* In-Ga-O in the amorphous phase (In:Ga at. ratio 1:1), mean spectrum of 8 random O atoms, sample 4, generated by quenching, no defect introduced, smeared by 1 eV, energy axis anchored to the peak position measured for ZnO: r2SCAN with a full core hole (remark: not checked against measurements; a learned potential made the glass) O K-edge absorption cross section at the 1st of 2 peaks 0.89 Mb, O K-edge XANES peak height (absolute cross section, 2nd of 2 peaks) 0.85 Mb
* amorphous InGaZnO4, O atom (neighbours In at 2.06 Å (which has 4 O), Zn at 2.16 Å (5 O), In at 2.21 Å (6 O), In at 2.24 Å (6 O)), defect-free, quenched sample 8, 1 eV broadening, energy scale calibrated to ZnO's measured peak: r2SCAN with a full core hole (remark: not checked against measurements; a learned potential made the glass) O K-edge absorption cross section at the 1st of 2 peaks 0.91 Mb, O K-edge XANES peak height (absolute cross section, 2nd of 2 peaks) 0.82 Mb
* amorphous indium gallium zinc oxide with an atomic ratio of In:Ga:Zn = 4:1:1, O atom (of a hydroxyl; neighbours In at 2.20 Å (which has 6 O), Zn at 2.23 Å (4 O), In at 2.33 Å (6 O); H at 0.974 Å; 0.97 Å from the defect) at interstitial H (charge +1; as a hydroxyl; nearest metals In at 2.6 Å, Zn at 2.6 Å, In at 2.7 Å, In at 2.8 Å and Ga at 3.2 Å), 1 eV line broadening, absolute energy scale set by the measured peak of ZnO: LAK with a full core hole on r2SCAN geometries (remark: not checked against measurements; a learned potential made the glass) O K-edge absorption cross section at the 1st of 3 peaks 1.64 Mb, O K-edge XANES peak height (absolute cross section, 2nd of 3 peaks) 0.70 Mb, σ<sub>abs</sub> at the 3rd of 3 O K-edge peaks 0.41 Mb
* amorphous indium gallium zinc oxide with an atomic ratio of In:Ga:Zn = 1:2:1, O atom (of a hydroxyl; neighbours Ga at 1.87 Å (which has 4 O), In at 2.21 Å (6 O), Zn at 2.30 Å (5 O); H at 0.977 Å; 0.98 Å from the defect) at interstitial H (charge +1; as a hydroxyl; nearest metals Ga at 2.4 Å, Zn at 2.7 Å, In at 2.7 Å, Ga at 2.8 Å and In at 3.0 Å), 1 eV line broadening, absolute energy scale set by the measured peak of ZnO: LAK with a full core hole on r2SCAN geometries (remark: not checked against measurements; a learned potential made the glass) O K-edge absorption cross section at the 1st of 2 peaks 1.60 Mb, O K-edge XANES peak height (absolute cross section, 2nd of 2 peaks) 0.66 Mb
* amorphous Ga2O3, O atom (neighbours Ga at 1.85 Å (which has 4 O), Ga at 1.94 Å (4 O), Ga at 1.99 Å (5 O)), defect-free, quenched sample 3, 1 eV broadening, energy scale calibrated to ZnO's measured peak: r2SCAN with a full core hole (remark: not checked against measurements; a learned potential made the glass) O K-edge absorption cross section at the 1st of 2 peaks 1.44 Mb, O K-edge XANES peak height (absolute cross section, 2nd of 2 peaks) 0.87 Mb
* amorphous indium gallium zinc oxide with an atomic ratio of In:Ga:Zn = 10:1:1, O atom (neighbours In at 2.08 Å (which has 6 O), In at 2.12 Å (5 O), In at 2.17 Å (5 O)), sample 4, generated by quenching, no defect introduced, smeared by 1 eV, energy axis anchored to the peak position measured for ZnO: r2SCAN with a full core hole (remark: not checked against measurements; a learned potential made the glass) O K-edge absorption cross section at the 1st of 5 peaks 1.10 Mb, O K-edge XANES peak height (absolute cross section, 2nd of 5 peaks) 0.58 Mb, σ<sub>abs</sub> at the 3rd of 5 O K-edge peaks 0.59 Mb, maximum cross-section of the 4th of 5 peaks in the O K-edge absorption spectrum 0.56 Mb, maximum cross-section of the 5th of 5 peaks in the O K-edge absorption spectrum 0.47 Mb
* amorphous indium gallium zinc oxide with an atomic ratio of In:Ga:Zn = 4:2:3, O atom (of a hydroxyl; neighbours In at 2.23 Å (which has 5 O), In at 2.26 Å (6 O), In at 2.31 Å (5 O); H at 0.995 Å; 1.0 Å from the defect) at interstitial H (charge +1; as a hydroxyl; nearest metals In at 2.6 Å, In at 2.6 Å, In at 2.7 Å, Ga at 2.8 Å and In at 3.0 Å), 1 eV line broadening, absolute energy scale set by the measured peak of ZnO: r2SCAN with half a core hole (remark: not checked against measurements; a learned potential made the glass) O K-edge absorption cross section at the 1st of 3 peaks 0.91 Mb, O K-edge XANES peak height (absolute cross section, 2nd of 3 peaks) 1.31 Mb, σ<sub>abs</sub> at the 3rd of 3 O K-edge peaks 0.47 Mb
* In<sub>2</sub>O<sub>3</sub> in the amorphous phase, O atom (neighbours In at 2.05 Å (which has 4 O), In at 2.07 Å (5 O), In at 2.08 Å (5 O)), sample 2, generated by quenching, no defect introduced, smeared by 1 eV, energy axis anchored to the peak position measured for ZnO: LAK with a full core hole on r2SCAN geometries (remark: not checked against measurements; a learned potential made the glass) O K-edge absorption cross section at the 1st of 3 peaks 0.87 Mb, O K-edge XANES peak height (absolute cross section, 2nd of 3 peaks) 0.68 Mb, σ<sub>abs</sub> at the 3rd of 3 O K-edge peaks 0.72 Mb
* amorphous In-Zn oxide (In:Zn = 1:3), O atom (neighbours Zn at 1.88 Å (which has 3 O), Zn at 2.06 Å (4 O), Zn at 2.06 Å (4 O), In at 2.19 Å (6 O)), defect-free, quenched sample 4, 1 eV broadening, energy scale calibrated to ZnO's measured peak: r2SCAN with a full core hole (remark: not checked against measurements; a learned potential made the glass) O K-edge absorption cross section at the 1st of 3 peaks 0.88 Mb, O K-edge XANES peak height (absolute cross section, 2nd of 3 peaks) 1.04 Mb, σ<sub>abs</sub> at the 3rd of 3 O K-edge peaks 0.38 Mb
* amorphous In-Ga-Zn oxide (In:Ga:Zn = 1:3:2), O atom (neighbours Ga at 1.91 Å (which has 5 O), Zn at 1.94 Å (4 O), Zn at 2.07 Å (4 O), Zn at 2.22 Å (4 O); 3.93 Å from the defect) at an O vacancy (charge 0; the missing O was bonded to 3 In and 1 Ga; nearest metals Ga at 1.7 Å, In at 2.2 Å, In at 2.5 Å, In at 2.6 Å and Zn at 3.1 Å), 1 eV broadening, energy scale calibrated to ZnO's measured peak: r2SCAN with a full core hole (remark: not checked against measurements; a learned potential made the glass) O K-edge absorption cross section at the 1st of 3 peaks 1.55 Mb, O K-edge XANES peak height (absolute cross section, 2nd of 3 peaks) 0.45 Mb, σ<sub>abs</sub> at the 3rd of 3 O K-edge peaks 0.45 Mb
* amorphous indium gallium zinc oxide with an atomic ratio of In:Ga:Zn = 1:1:2, O atom (neighbours Zn at 1.94 Å (which has 4 O), In at 2.13 Å (5 O), In at 2.27 Å (4 O), In at 2.38 Å (5 O); 3.78 Å from the defect) at an O vacancy (charge 0; the missing O was bonded to 2 In and 1 Ga; nearest metals In at 2.0 Å, In at 2.4 Å, Ga at 2.6 Å, Zn at 3.1 Å and In at 3.8 Å), 1 eV line broadening, absolute energy scale set by the measured peak of ZnO: LAK with a full core hole on r2SCAN geometries (remark: not checked against measurements; a learned potential made the glass) O K-edge absorption cross section at the 1st of 3 peaks 0.90 Mb, O K-edge XANES peak height (absolute cross section, 2nd of 3 peaks) 0.68 Mb, σ<sub>abs</sub> at the 3rd of 3 O K-edge peaks 0.83 Mb
* amorphous indium gallium zinc oxide with an atomic ratio of In:Ga:Zn = 2:1:1, O atom (neighbours Zn at 1.92 Å (which has 4 O), Zn at 2.08 Å (4 O), In at 2.14 Å (5 O), In at 2.15 Å (5 O); 3.33 Å from the defect) at an O vacancy (charge +2; the missing O was bonded to 3 In and 1 Zn; nearest metals Zn at 2.1 Å, In at 2.2 Å, In at 2.8 Å, In at 2.9 Å and Ga at 3.1 Å), 1 eV line broadening, absolute energy scale set by the measured peak of ZnO: r2SCAN with half a core hole (remark: not checked against measurements; a learned potential made the glass; includes a lasting rearrangement of the glass) O K-edge absorption cross section at the 1st of 4 peaks 0.91 Mb, O K-edge XANES peak height (absolute cross section, 2nd of 4 peaks) 0.84 Mb, σ<sub>abs</sub> at the 3rd of 4 O K-edge peaks 0.89 Mb, maximum cross-section of the 4th of 4 peaks in the O K-edge absorption spectrum 0.51 Mb
* In-Zn-O in the amorphous phase (In:Zn at. ratio 1:1), O atom (neighbours Zn at 2.04 Å (which has 5 O), In at 2.06 Å (5 O), In at 2.09 Å (5 O), Zn at 2.10 Å (5 O)), sample 4, generated by quenching, no defect introduced, smeared by 1 eV, energy axis anchored to the peak position measured for ZnO: r2SCAN with a full core hole (remark: not checked against measurements; a learned potential made the glass) O K-edge absorption cross section at the 1st of 3 peaks 1.10 Mb, O K-edge XANES peak height (absolute cross section, 2nd of 3 peaks) 0.47 Mb, σ<sub>abs</sub> at the 3rd of 3 O K-edge peaks 0.66 Mb
* amorphous indium gallium zinc oxide with an atomic ratio of In:Ga:Zn = 5:1:6, O atom (neighbours In at 2.05 Å (which has 5 O), In at 2.15 Å (5 O), In at 2.31 Å (6 O), In at 2.54 Å (6 O); 2.59 Å from the defect) at an O vacancy (charge +2; the missing O was bonded to 3 In and 1 Zn; nearest metals In at 2.4 Å, In at 2.5 Å, Zn at 2.7 Å, In at 2.9 Å and Zn at 3.1 Å), 1 eV line broadening, absolute energy scale set by the measured peak of ZnO: r2SCAN with half a core hole (remark: not checked against measurements; a learned potential made the glass) O K-edge absorption cross section at the 1st of 3 peaks 0.87 Mb, O K-edge XANES peak height (absolute cross section, 2nd of 3 peaks) 0.85 Mb, σ<sub>abs</sub> at the 3rd of 3 O K-edge peaks 0.88 Mb
* amorphous indium gallium zinc oxide with an atomic ratio of In:Ga:Zn = 1:3:6, O atom (neighbours Zn at 1.90 Å (which has 4 O), Zn at 1.91 Å (4 O), In at 2.00 Å (4 O); 3.73 Å from the defect) at an O vacancy (charge +2; the missing O was bonded to 1 Ga and 2 Zn; nearest metals Ga at 1.8 Å, Zn at 2.6 Å, Zn at 3.0 Å, Zn at 3.3 Å and Zn at 3.5 Å), 1 eV line broadening, absolute energy scale set by the measured peak of ZnO: r2SCAN with a full core hole (remark: not checked against measurements; a learned potential made the glass; includes a lasting rearrangement of the glass) O K-edge absorption cross section at the 1st of 4 peaks 1.03 Mb, O K-edge XANES peak height (absolute cross section, 2nd of 4 peaks) 1.03 Mb, σ<sub>abs</sub> at the 3rd of 4 O K-edge peaks 0.41 Mb, maximum cross-section of the 4th of 4 peaks in the O K-edge absorption spectrum 0.38 Mb
* amorphous indium gallium zinc oxide with an atomic ratio of In:Ga:Zn = 3:1:2, O atom (of a hydroxyl; neighbours In at 2.13 Å (which has 5 O), In at 2.16 Å (6 O); H at 0.973 Å; 0.97 Å from the defect) at interstitial H (charge +1; as a hydroxyl; nearest metals In at 2.6 Å, In at 2.7 Å, Ga at 2.9 Å, In at 3.0 Å and Ga at 3.1 Å), 1 eV line broadening, absolute energy scale set by the measured peak of ZnO: r2SCAN with half a core hole (remark: not checked against measurements; a learned potential made the glass) O K-edge absorption cross section at the 1st of 2 peaks 1.24 Mb, O K-edge XANES peak height (absolute cross section, 2nd of 2 peaks) 0.42 Mb
* amorphous In-Ga-Zn oxide (In:Ga:Zn = 5:1:3), O atom (of a hydroxyl; neighbours Ga at 1.92 Å (which has 4 O), Zn at 2.04 Å (4 O), In at 2.47 Å (6 O); H at 1.002 Å; 1.0 Å from the defect) at interstitial H (charge +1; as a hydroxyl; nearest metals Zn at 2.2 Å, Ga at 2.4 Å, In at 2.5 Å, In at 2.8 Å and In at 2.9 Å), 1 eV broadening, energy scale calibrated to ZnO's measured peak: r2SCAN with a full core hole (remark: not checked against measurements; a learned potential made the glass) σ<sub>peak</sub> of the O K-edge absorption (single peak) 1.64 Mb
* amorphous In-Ga oxide (In:Ga = 3:1), O atom (neighbours In at 2.14 Å (which has 6 O), In at 2.20 Å (5 O), In at 2.23 Å (5 O), In at 2.31 Å (5 O)), defect-free, quenched sample 3, 1 eV broadening, energy scale calibrated to ZnO's measured peak: r2SCAN with half a core hole (remark: not checked against measurements; a learned potential made the glass) O K-edge absorption cross section at the 1st of 3 peaks 1.26 Mb, O K-edge XANES peak height (absolute cross section, 2nd of 3 peaks) 0.97 Mb, σ<sub>abs</sub> at the 3rd of 3 O K-edge peaks 0.69 Mb